Computed values

With RPBE, we obtain for hexagonal CaPt2Al9 (P6/mmm) a density of states N(E) averaged over approximately E_F ± 0.4 eV of 0.335 states/eV per atom. With SevenNet-l3i5 (machine-learned potential), we obtain for AuCuSn8 (C222) (-3.6% biaxial strain in the (100) plane) a strain energy per atom of 10.99 meV/atom and an average in-plane stress (tensile positive) of -1.940 GPa.